Relaxed structures from a DFT study of Si on Al's site at the As core of the 30° Shockley partial in AlAs (F-43m)

They can include metastable forms and reference structures, such as a clean host or a free molecule. Learned potentials proposed many of the starting structures, and made any amorphous part.

The defect in the dipole's cell (Al287As288Si, charge -2, net moment 1 μB), relaxed in r2SCAN:
576
Lattice="21.4726 -19.6914 0.9582 20.3661 19.6914 -0.876 0 0 16.0645" pbc="T T T"
As 12.519 9.419 -0.374
Al 14.855 10.229 -0.253
Al 28.785 10.248 -0.326
As 17.222 6.137 -0.207
As 24.196 6.13 -0.179
Al 19.546 6.949 -0.175
Al 26.507 6.952 -0.235
As 19.523 9.409 -0.186
As 26.478 9.407 -0.239
Al 21.845 10.228 -0.182
As 14.879 12.693 -0.225
Al 24.171 13.513 -0.177
Al 24.263 3.673 -0.124
As 21.851 12.688 -0.143
Al 17.212 13.508 -0.149
As 17.271 15.968 -0.056
As 24.206 15.974 -0.093
As 12.83 -0.434 0.046
Al 19.604 16.802 -0.028
Al 12.958 -2.884 0.216
Al 26.906 -2.869 0.22
As 29.345 -6.959 0.388
Al 10.722 -6.176 0.409
As 10.685 -3.741 0.371
As 31.693 -3.6 0.371
Al 31.673 -6.087 0.477
As 8.416 -7.008 0.577
Al 6.163 -2.89 0.737
Al 34.049 -2.82 0.83
As 6.243 -0.392 0.966
Al 3.958 0.432 1.002
As 41.252 -0.427 1.109
As 34.214 -0.376 1.23
Al 38.965 0.412 1.152
As 4.239 2.879 1.234
Al 6.615 3.62 1.329
As 6.675 6.095 1.426
Al 34.548 3.753 1.477
As 34.588 6.203 1.507
As 32.24 3.02 1.633
Al 9.013 6.913 1.564
Al 11.349 10.257 1.613
As 11.437 2.809 1.675
As 13.709 6.129 1.709
Al 29.96 7.014 1.651
As 29.943 9.456 1.667
Al 13.757 3.662 1.783
Al 27.727 3.682 1.825
As 20.715 6.128 1.839
As 27.669 6.142 1.766
Al 16.038 6.947 1.788
Al 23.031 6.945 1.829
As 16.026 9.41 1.767
As 22.999 9.4 1.821
Al 18.355 10.226 1.82
Al 25.314 10.217 1.779
As 25.304 12.667 1.815
As 9.412 -0.571 1.892
As 30.08 -0.433 1.916
As 18.464 2.858 1.882
As 25.424 2.854 1.89
Al 20.779 3.671 1.896
As 18.37 12.687 1.858
Al 20.696 13.508 1.875
Al 23.071 16.8 1.939
As 16.299 -0.418 2.02
As 23.254 -0.429 2.03
Al 11.633 0.369 2.039
Al 18.596 0.401 2.011
Al 25.558 0.397 1.999
As 20.745 15.968 1.964
As 18.761 -16.816 2.219
Al 21.082 -15.991 2.195
As 18.822 -6.965 2.25
Al 21.139 -6.154 2.243
As 14.126 -3.704 2.227
As 21.077 -3.696 2.164
Al 16.419 -2.873 2.162
Al 23.395 -2.885 2.176
As 21.151 -13.529 2.261
Al 16.532 -12.686 2.305
Al 23.481 -12.72 2.286
As 23.499 -10.257 2.296
As 16.533 -10.232 2.318
Al 18.848 -9.421 2.281
As 25.819 -6.995 2.306
Al 14.177 -6.155 2.302
As 28.098 -3.698 2.269
Al 30.42 -2.836 2.306
Al 32.212 0.667 2.301
Al 25.834 -9.463 2.357
Al 11.896 -9.436 2.419
As 11.877 -6.993 2.406
Al 28.143 -6.159 2.371
Al 9.539 -2.933 2.408
As 30.501 -10.292 2.478
As 32.841 -6.952 2.516
Al 7.256 -6.23 2.604
Al 35.185 -6.162 2.731
As 7.27 -3.803 2.676
As 35.24 -3.7 2.82
Al 37.596 -2.888 2.92
Si 7.522 0.291 2.915
As 2.862 -0.43 3.01
As 37.812 -0.433 3.137
Al 0.57 0.412 3.057
Al 35.514 0.373 3.226
As 7.8 2.693 3.333
As 35.667 2.856 3.445
Al 33.433 7.017 3.53
Al 10.199 3.544 3.631
As 10.171 6.044 3.601
As 12.513 9.403 3.643
Al 31.147 3.828 3.673
As 31.107 6.261 3.658
Al 12.505 6.919 3.695
Al 28.783 10.248 3.696
As 14.959 2.857 3.822
As 28.892 2.858 3.822
As 17.221 6.134 3.808
As 24.196 6.13 3.836
Al 19.545 6.946 3.841
Al 26.507 6.957 3.779
As 19.521 9.405 3.829
As 26.475 9.409 3.778
Al 14.848 10.226 3.764
Al 21.843 10.223 3.835
As 14.872 12.694 3.792
Al 24.168 13.502 3.841
As 21.95 2.851 3.914
Al 17.28 3.674 3.872
Al 24.257 3.672 3.89
As 21.848 12.681 3.872
Al 17.208 13.508 3.87
As 24.204 15.958 3.918
As 12.837 -0.439 4.048
As 19.773 -0.421 4.031
As 26.69 -0.428 4.039
Al 15.122 0.401 4.011
Al 22.077 0.394 4.022
Al 28.993 0.38 3.96
As 17.266 15.969 3.968
Al 19.604 16.8 3.99
As 22.241 -16.817 4.194
Al 17.605 -15.995 4.24
Al 24.587 -16.008 4.226
As 17.593 -3.692 4.177
As 24.578 -3.71 4.207
Al 12.953 -2.894 4.231
Al 19.9 -2.876 4.158
Al 26.897 -2.876 4.243
As 17.674 -13.53 4.3
As 24.646 -13.545 4.298
Al 19.991 -12.711 4.274
As 20.007 -10.248 4.288
Al 15.371 -9.416 4.334
Al 22.329 -9.436 4.296
As 15.344 -6.964 4.307
As 22.311 -6.976 4.261
Al 24.637 -6.17 4.295
Al 17.653 -6.147 4.255
Al 27 -12.786 4.401
As 27.014 -10.3 4.38
As 13.061 -10.23 4.417
As 29.347 -6.963 4.403
Al 10.716 -6.197 4.428
As 10.683 -3.765 4.402
As 31.704 -3.595 4.382
Al 29.338 -9.446 4.465
Al 31.675 -6.087 4.49
As 8.403 -7.003 4.608
Al 6.164 -2.922 4.683
Al 34.082 -2.853 4.832
As 6.478 -0.49 4.875
Al 32.277 0.668 4.89
Al 4.138 0.374 4.996
As 41.231 -0.427 5.121
Al 38.933 0.41 5.18
As 34.413 -0.444 5.265
As 4.291 2.831 5.268
Al 6.683 3.479 5.433
As 6.706 6.001 5.449
Al 34.569 3.758 5.473
As 34.596 6.205 5.516
Al 9.016 6.901 5.587
Al 11.348 10.255 5.627
As 11.418 2.81 5.709
As 32.281 2.999 5.653
As 13.708 6.127 5.726
Al 29.954 7.023 5.685
As 29.941 9.463 5.694
Al 13.747 3.657 5.798
Al 27.718 3.686 5.814
As 27.664 6.146 5.781
Al 16.038 6.945 5.802
Al 23.032 6.944 5.845
As 16.027 9.409 5.78
As 22.998 9.4 5.839
Al 18.356 10.224 5.835
Al 25.314 10.218 5.798
As 25.299 12.667 5.837
As 18.465 2.859 5.898
As 25.417 2.855 5.902
Al 20.78 3.671 5.913
As 20.715 6.129 5.855
As 18.374 12.685 5.872
Al 20.7 13.508 5.89
As 9.304 -0.561 6.027
As 16.304 -0.417 6.03
As 23.232 -0.432 6.05
As 30.273 -0.368 5.959
Al 11.577 0.352 5.988
Al 18.602 0.403 6.025
Al 25.528 0.397 6.026
As 20.756 15.968 5.977
Al 23.086 16.8 5.957
As 18.756 -16.817 6.233
Al 21.082 -15.995 6.209
As 14.126 -3.701 6.241
As 21.075 -3.698 6.181
Al 16.421 -2.873 6.175
Al 23.391 -2.887 6.192
As 21.15 -13.532 6.275
Al 16.537 -12.684 6.319
Al 23.479 -12.717 6.298
As 23.501 -10.253 6.308
As 16.535 -10.23 6.334
Al 18.848 -9.42 6.296
As 18.822 -6.964 6.266
As 25.827 -6.985 6.317
Al 14.177 -6.154 6.318
Al 21.138 -6.154 6.259
As 28.123 -3.677 6.282
Al 30.45 -2.799 6.318
Al 25.837 -9.454 6.363
Al 11.896 -9.437 6.44
As 11.878 -6.995 6.427
Al 28.154 -6.145 6.384
Al 9.507 -2.947 6.411
As 30.501 -10.302 6.491
As 32.838 -6.953 6.531
Al 7.236 -6.187 6.636
As 7.214 -3.751 6.717
Al 35.181 -6.161 6.755
As 35.228 -3.699 6.858
Al 37.581 -2.88 6.942
As 2.908 -0.43 6.971
Al 0.608 0.408 7.03
As 37.763 -0.42 7.179
Al 35.466 0.437 7.304
As 7.915 2.765 7.52
As 35.666 2.897 7.471
Al 33.433 7 7.544
As 10.212 6.111 7.627
Al 10.23 3.636 7.686
Al 31.123 3.76 7.665
As 31.116 6.21 7.664
Al 12.534 6.957 7.715
As 12.527 9.431 7.659
Al 28.778 10.263 7.712
As 14.956 2.86 7.837
As 28.856 2.881 7.828
As 17.221 6.136 7.824
Al 26.507 6.954 7.798
As 19.521 9.407 7.846
As 26.476 9.409 7.796
Al 14.862 10.236 7.78
As 14.883 12.699 7.806
Al 29.024 0.43 7.912
As 21.954 2.852 7.932
Al 17.277 3.675 7.887
Al 24.262 3.674 7.908
As 24.196 6.131 7.854
Al 19.545 6.947 7.857
Al 21.843 10.225 7.852
As 21.846 12.683 7.892
Al 17.217 13.512 7.882
Al 24.164 13.506 7.863
As 12.809 -0.43 8.03
As 19.772 -0.421 8.049
As 26.723 -0.419 8.027
Al 8.219 0.316 7.979
Al 15.106 0.401 8.006
Al 22.074 0.395 8.045
As 17.277 15.97 7.973
As 24.192 15.96 7.951
Al 19.612 16.804 7.999
As 22.248 -16.82 8.201
Al 24.591 -16.009 8.23
As 17.592 -3.692 8.192
As 24.584 -3.703 8.219
Al 12.95 -2.881 8.239
Al 19.899 -2.876 8.174
Al 17.613 -15.987 8.258
As 17.676 -13.523 8.317
As 24.649 -13.543 8.298
Al 19.993 -12.707 8.288
As 20.009 -10.245 8.303
Al 15.369 -9.421 8.349
Al 22.331 -9.433 8.308
As 15.344 -6.968 8.322
As 22.313 -6.972 8.275
Al 24.64 -6.165 8.306
Al 17.652 -6.148 8.27
Al 26.906 -2.87 8.251
Al 27.002 -12.778 8.382
As 27.014 -10.294 8.377
As 13.06 -10.244 8.433
As 29.346 -6.964 8.417
Al 10.714 -6.19 8.443
As 10.68 -3.754 8.403
As 31.693 -3.602 8.402
Al 29.339 -9.445 8.475
Al 31.673 -6.088 8.507
As 8.399 -6.988 8.621
Al 6.134 -2.874 8.788
Al 34.049 -2.821 8.86
Al 4.004 0.435 9.026
As 6.228 -0.447 9.145
As 41.268 -0.424 9.105
Al 38.976 0.41 9.165
As 34.215 -0.376 9.26
As 4.282 2.886 9.282
Al 6.668 3.646 9.441
Al 34.548 3.753 9.508
As 6.683 6.121 9.466
As 34.589 6.202 9.54
Al 9.022 6.931 9.608
Al 11.355 10.268 9.646
As 11.463 2.843 9.737
As 32.241 3.019 9.664
As 13.723 6.148 9.746
Al 29.959 7.017 9.683
As 29.943 9.46 9.698
Al 13.776 3.683 9.827
As 27.669 6.143 9.799
Al 16.049 6.957 9.823
As 16.032 9.419 9.8
Al 25.318 10.228 9.814
As 30.081 -0.433 9.948
As 18.464 2.861 9.912
As 25.424 2.855 9.922
Al 20.779 3.673 9.927
Al 27.727 3.683 9.857
As 20.717 6.131 9.871
Al 23.033 6.949 9.862
As 23.003 9.405 9.855
Al 18.359 10.231 9.853
As 18.371 12.691 9.892
As 25.312 12.68 9.853
Al 20.696 13.512 9.909
As 9.471 -0.467 10.019
As 16.294 -0.414 10.034
Al 18.593 0.403 10.035
Al 25.558 0.397 10.032
As 20.741 15.971 10
Al 23.063 16.813 9.977
As 23.252 -0.429 10.062
Al 11.711 0.401 10.06
As 18.764 -16.817 10.245
Al 21.086 -15.993 10.217
As 14.124 -3.698 10.248
As 21.077 -3.695 10.196
Al 16.418 -2.869 10.187
Al 23.395 -2.885 10.207
As 21.154 -13.53 10.286
Al 16.532 -12.686 10.336
Al 23.482 -12.717 10.304
As 23.5 -10.255 10.32
Al 18.848 -9.42 10.312
As 18.823 -6.963 10.282
As 25.82 -6.991 10.329
Al 14.176 -6.151 10.329
Al 21.139 -6.152 10.274
As 28.099 -3.697 10.3
Al 30.421 -2.835 10.337
Al 32.214 0.667 10.333
As 16.534 -10.231 10.351
Al 25.835 -9.458 10.37
As 11.879 -6.996 10.436
Al 28.144 -6.158 10.4
Al 9.529 -2.895 10.406
As 30.506 -10.277 10.511
Al 11.897 -9.437 10.451
As 32.845 -6.943 10.548
Al 7.257 -6.18 10.659
Al 35.189 -6.157 10.763
As 7.253 -3.743 10.75
As 35.243 -3.695 10.851
Al 37.599 -2.885 10.949
As 2.821 -0.413 11.006
Al 0.543 0.417 11.069
As 37.822 -0.43 11.156
Al 7.543 0.306 11.274
Al 35.521 0.373 11.251
As 7.828 2.79 11.458
As 35.668 2.856 11.475
As 10.192 6.078 11.641
Al 33.434 7.017 11.563
Al 10.197 3.582 11.692
Al 31.148 3.828 11.704
As 31.108 6.261 11.687
Al 12.518 6.942 11.731
As 12.521 9.422 11.676
Al 28.786 10.255 11.726
As 17.228 6.14 11.843
Al 26.508 6.96 11.812
As 26.479 9.414 11.811
Al 14.855 10.236 11.797
As 14.874 12.703 11.825
As 14.973 2.864 11.86
As 21.95 2.852 11.946
As 28.893 2.858 11.854
Al 17.288 3.68 11.908
Al 24.257 3.674 11.922
As 24.197 6.132 11.868
Al 19.55 6.95 11.875
As 19.525 9.409 11.862
Al 21.845 10.227 11.868
As 21.848 12.685 11.906
Al 17.209 13.513 11.903
Al 24.166 13.512 11.875
Al 15.143 0.405 12.039
Al 28.994 0.38 11.992
As 17.262 15.973 12.001
As 24.194 15.967 11.958
Al 19.596 16.806 12.022
As 12.87 -0.426 12.087
As 19.767 -0.419 12.061
As 26.691 -0.427 12.072
Al 22.073 0.394 12.053
As 22.23 -16.811 12.22
Al 24.572 -15.988 12.241
As 17.59 -3.688 12.206
As 24.578 -3.709 12.238
Al 19.897 -2.874 12.189
Al 17.606 -15.995 12.266
As 17.676 -13.529 12.329
As 24.64 -13.525 12.319
Al 19.994 -12.71 12.3
As 20.008 -10.247 12.317
Al 22.331 -9.435 12.323
As 15.344 -6.96 12.337
As 22.311 -6.975 12.292
Al 24.638 -6.169 12.323
Al 17.652 -6.144 12.286
Al 12.959 -2.881 12.254
Al 26.898 -2.876 12.275
Al 26.983 -12.731 12.411
As 27.008 -10.259 12.402
As 13.062 -10.228 12.45
Al 15.372 -9.413 12.365
As 29.349 -6.951 12.435
Al 10.721 -6.173 12.448
As 10.685 -3.738 12.406
As 31.708 -3.589 12.414
Al 29.34 -9.43 12.495
Al 31.679 -6.079 12.522
As 8.413 -6.995 12.639
Al 6.139 -2.871 12.802
Al 34.086 -2.849 12.864
Al 32.282 0.668 12.922
Al 3.957 0.427 13.042
As 6.191 -0.436 13.149
As 41.22 -0.421 13.149
Al 38.925 0.411 13.209
As 34.421 -0.441 13.295
As 4.251 2.881 13.291
Al 6.631 3.641 13.42
Al 34.572 3.758 13.505
As 6.672 6.118 13.472
As 34.598 6.206 13.549
Al 9.014 6.925 13.615
As 11.444 2.805 13.741
As 32.283 3 13.684
Al 29.957 7.02 13.714
As 29.946 9.459 13.719
Al 11.351 10.265 13.66
As 9.438 -0.545 13.842
Al 13.755 3.666 13.835
Al 27.718 3.686 13.846
As 13.714 6.134 13.759
As 27.666 6.146 13.812
Al 16.042 6.951 13.836
As 16.029 9.414 13.813
Al 25.319 10.227 13.83
As 18.47 2.861 13.933
As 25.417 2.854 13.934
Al 20.784 3.673 13.947
As 20.719 6.132 13.889
Al 23.035 6.949 13.878
As 23.004 9.405 13.871
Al 18.357 10.227 13.868
As 18.372 12.687 13.905
As 25.312 12.679 13.865
Al 20.696 13.51 13.923
As 30.276 -0.366 13.992
As 20.743 15.968 14.012
Al 23.066 16.807 13.988
As 16.305 -0.414 14.072
As 23.23 -0.433 14.081
Al 11.633 0.345 14.073
Al 18.602 0.403 14.061
Al 25.526 0.396 14.057
Al 21.069 -15.988 14.234
As 21.073 -3.698 14.212
Al 16.42 -2.87 14.208
Al 23.39 -2.888 14.224
As 18.747 -16.816 14.263
As 21.147 -13.526 14.305
Al 16.539 -12.683 14.35
Al 23.475 -12.708 14.325
As 23.5 -10.246 14.34
Al 18.85 -9.42 14.328
As 18.822 -6.964 14.297
Al 21.138 -6.155 14.291
Al 14.177 -6.147 14.349
As 14.125 -3.695 14.271
As 28.124 -3.673 14.315
As 16.536 -10.229 14.365
Al 25.833 -9.441 14.397
As 25.826 -6.974 14.351
Al 28.155 -6.139 14.418
Al 9.55 -2.865 14.434
Al 30.452 -2.797 14.351
As 30.503 -10.282 14.525
Al 11.896 -9.427 14.469
As 11.877 -6.983 14.451
As 32.84 -6.945 14.565
Al 7.256 -6.18 14.669
Al 35.183 -6.157 14.789
As 7.27 -3.743 14.756
As 35.227 -3.695 14.893
Al 37.58 -2.877 14.977
As 2.818 -0.42 15.039
Al 7.617 0.336 15.113
Al 0.543 0.417 15.09
As 37.767 -0.418 15.217
Al 35.468 0.437 15.339
As 7.828 2.804 15.428
As 35.666 2.897 15.505
Al 33.433 7.003 15.575
Al 10.193 3.589 15.678
Al 31.125 3.76 15.697
As 10.191 6.079 15.65
As 31.117 6.209 15.696
Al 12.516 6.94 15.742
Al 29.025 0.431 15.943
As 14.962 2.857 15.87
As 28.857 2.881 15.86
Al 17.28 3.676 15.921
As 21.955 2.851 15.965
As 19.771 -0.421 16.085
As 26.723 -0.418 16.059
Al 15.115 0.399 16.062
Al 22.073 0.393 16.078
As 22.219 -16.811 16.234
Al 24.554 -15.987 16.249
As 17.59 -3.692 16.225
Al 19.897 -2.877 16.208
Al 17.612 -15.986 16.293
As 17.677 -13.522 16.35
As 24.635 -13.527 16.336
Al 19.995 -12.706 16.322
As 20.01 -10.245 16.336
Al 22.333 -9.434 16.345
As 22.314 -6.973 16.31
Al 24.64 -6.166 16.344
Al 17.651 -6.148 16.303
As 24.584 -3.704 16.254
Al 26.981 -12.744 16.426
As 27.006 -10.27 16.421
Al 15.369 -9.42 16.381
As 15.342 -6.966 16.354
As 13.059 -10.239 16.463
Al 29.338 -9.439 16.511
